Computed values

[GGA-PBE] W3ZrN4 in P3m1: average DOS within approximately ±0.2 eV of the Fermi level = 0.603 states/eV per atom
[r²SCAN] wurtzite boron phosphide in P63mc, (0001)-plane biaxial strain: +1%: direction-averaged hole mass mh (harmonic mean) = 0.340 mₑ, ΔE vs. the undeformed cell = 3.307 meV/atom, average in-plane stress (σxx + σyy)/2 (tensile > 0) = 4.651 GPa
[r²SCAN] Ba2TiPbO6 in P4/mmm, pressurized to 10 GPa: theoretical energy gap = 0.8 eV
[GGA-PBE] Cd5S2SeTe2 in I-4m2: volume per atom = 31 Å3/atom
[PW91] Pt2CuIn in P4/mmm, -2% strain applied along the [100] axis (remark: doubtful): Fermi-surface average of vF = 5.794 10⁵ m/s
[SevenNet-l3i5 (machine-learned potential)] Ca2SiCO6 in R32: ΔHf = -2.5 eV atom⁻¹
[r2SCAN+rVV10] TiSSe in P-3m1, lattice parameters set to HfSSe values: average DOS within approximately ±0.2 eV of the Fermi level = 0.193 states/eV per atom
[GGA-PBE] Zr2Fe3Ge in P63/mmc, no spin: theoretical energy gap = 0.0 eV
[GGA-PBE] NiPt3Si4 in Pm: ΔHf = -0.6 eV atom⁻¹
[SevenNet-l3i5 (machine-learned potential)] TaSbS5 in I4mm: volume per atom = 38 Å3/atom
[GGA-PBEsol] HLuO2 in Pa-3: density ρ = 8.650 g/cm3, ⟨dNN⟩ = 1.474 Å, length of lattice vector a = 5.425 Å, ⟨dNN⟩ (Lu site, 6-fold coordination) = 2.242 Å
[GGA-PBE] Mn10PdAg3 in P63/mmc: magnetic moment per atom = 2.8 Bohr magnetons per atom